DFT results

| Compound | System | Method | Remark | Result |
|---|---|---|---|---|
| gaseous Fe(thd)2 | thd: 2,2,6,6-tetramethyl-3,5-heptanedionato | ωB97M-V//PBE0-D3(BJ) | - | energy of the triplet relative to the quintet 51.7 kJ/mol |
| gaseous Fe(dmamp)2 | dmamp: 1-dimethylamino-2-methyl-2-propoxo | ωB97M(2)//PBE0-D3(BJ) | a ground state's spin is unsure | energy of the triplet relative to the quintet -18.3 kJ/mol; energy of the broken-symmetry singlet relative to the quintet 24.1 kJ/mol |
| gaseous WCl2 | - | PBE0-D3(BJ) | a ground state's spin is unsure | energy of the triplet relative to the quintet 47.4 kJ/mol; energy of the broken-symmetry singlet relative to the quintet 70.6 kJ/mol |
| gaseous RuF4 | - | ωB97M(2)//PBE0-D3(BJ) | - | energy of the triplet relative to the quintet 46.6 kJ/mol; energy of the singlet relative to the quintet 38.8 kJ/mol |